Calculated properties

With r²SCAN+SOC, we obtain for NiAl (space group Pmmn) a density of states within about 0.2 eV of the Fermi level of 0.470 states/eV per atom and a mean Fermi velocity of 5.228 10⁵ m/s. Calculations on CrGeN2 (space group P6_3/mmc, no. 194) with SCAN yield a density of states within about 0.2 eV of the Fermi level of 0.341 states/eV per atom. With WC, we obtain for V5Pd (space group Cmmm, no. 65) (uniaxially strained by -0.75% along [001]) a density of states within about 0.2 eV of the Fermi level of 0.908 states/eV per atom. Calculations on rock-salt ZrC (space group Fm-3m) with LDA yield a density of states within about 0.2 eV of the Fermi level of 0.151 states/eV per atom and a mean Fermi velocity of 5.583 10⁵ m/s. With PBEsol, we obtain for HfRhPtAu (space group Pmmm, no. 47) a density of states within about 0.2 eV of the Fermi level of 0.087 states/eV per atom, a shear modulus (Hill average) of 109.5 GPa, a Young's modulus (Hill average) of 283.7 GPa, a Poisson's ratio (Hill average) of 0.296, a longitudinal speed of sound in a polycrystal of 4.634 km/s and a transverse speed of sound in a polycrystal of 2.495 km/s. Calculations on In3AuP4 (space group I-42m, no. 121) with HSE06 yield a density of states within about 0.2 eV of the Fermi level of 0.433 states/eV per atom. With PBEsol, we obtain for Pd2ZnAl (space group P4/mmm, no. 123) a density of states within about 0.2 eV of the Fermi level of 0.364 states/eV per atom, a mean Fermi velocity of 8.054 10⁵ m/s, a shear modulus (Hill average) of 37.07 GPa, a Young's modulus (Hill average) of 103.6 GPa, an elastic constant C11 of 181.5 GPa and an elastic constant C12 of 161.6 GPa. Calculations on Nb2AsP (space group Imm2, no. 44) with HISS yield a density of states within about 0.2 eV of the Fermi level of 0.104 states/eV per atom. Calculations on W3V (space group Cmcm, no. 63) (in the unit cell of Nb3V) with HISS yield a density of states within about 0.2 eV of the Fermi level of 0.345 states/eV per atom. Calculations on Au2CuPd2Sn (space group R3m, no. 160) (in the unit cell of Au2CuIn2Sn) with SOGGA (remark: doubtful: a control may not isolate what it is meant to, or may not be quite as described) yield a density of states within about 0.2 eV of the Fermi level of 0.458 states/eV per atom. With PBEsol, we obtain for ZrS (space group P4/nmm, no. 129) a density of states within about 0.2 eV of the Fermi level of 0.663 states/eV per atom, a shear modulus (Hill average) of 58.97 GPa, a Young's modulus (Hill average) of 155.0 GPa, an elastic constant C11 of 215.7 GPa, an elastic constant C12 of 155.3 GPa and an elastic constant C13 of 75.85 GPa. Calculations on Ti2TaB6 (space group P6/mmm, no. 191) with MS2 yield a density of states within about 0.2 eV of the Fermi level of 0.219 states/eV per atom. Calculations on Zr6AlO (space group R-3, no. 148) with mBEEF yield a density of states within about 0.2 eV of the Fermi level of 0.831 states/eV per atom. Calculations on PtPd3Ge2Si2 (space group Amm2) (on the lattice of PtNi3Ge2Si2) with BLYP yield a density of states within about 0.2 eV of the Fermi level of 0.190 states/eV per atom. Calculations on CoPdAg2In (space group P3m1, no. 156) with LDA yield a density of states within about 0.2 eV of the Fermi level of 1.353 states/eV per atom, a spin polarisation near the Fermi level of -71.65 % and a largest spin moment on one atom of 1.743 μB. With optB88-vdW, we obtain for gamma-TiAl a density of states within about 0.2 eV of the Fermi level of 0.926 states/eV per atom and a mean Fermi velocity of 3.589 10⁵ m/s. With optB88-vdW, we obtain for TaPd (space group P4/nmm, no. 129) a density of states within about 0.2 eV of the Fermi level of 0.600 states/eV per atom and a mean Fermi velocity of 4.302 10⁵ m/s. With LDA, we obtain for Ag4CuGaAs (space group P4/mmm, no. 123) (in the unit cell of Pd4CuGaAs) a density of states within about 0.2 eV of the Fermi level of 0.292 states/eV per atom. Calculations on TiSe2 (space group R3m, no. 160) with r²SCAN+rVV10 yield a density of states within about 0.2 eV of the Fermi level of 0.471 states/eV per atom and a mean Fermi velocity of 1.348 10⁵ m/s. Calculations on InGe2Te3 (space group P-3m1) (on the lattice of InSn2Te3) with mBEEF yield a density of states within about 0.2 eV of the Fermi level of 0.441 states/eV per atom. Calculations on CsNiH (space group Cmcm) (on the lattice of FrNiH) with r²SCAN yield a density of states within about 0.2 eV of the Fermi level of 0.341 states/eV per atom. With r²SCAN, we obtain for SrMg2Ag3 (space group P6/mmm, no. 191) a density of states within about 0.2 eV of the Fermi level of 0.368 states/eV per atom, a Drude plasma energy (mean over directions) of 6.400 eV, a Drude plasma energy (in the basal plane) of 5.423 eV, a Drude plasma energy (along c) of 8.002 eV, a resistivity times mean free path, ρλ (mean over directions) of 11.75 10⁻¹⁶ Ω m² and a resistivity times mean free path, ρλ (in the basal plane) of 15.79 10⁻¹⁶ Ω m². With PBEsol, we obtain for Sc2SeI4 (space group I4/mmm, no. 139) (in the unit cell of Tl2SeI4) a density of states within about 0.2 eV of the Fermi level of 3.205 states/eV per atom. Calculations on HfTi2Se6 (space group R-3, no. 148) with PBEsol yield a density of states within about 0.2 eV of the Fermi level of 0.262 states/eV per atom.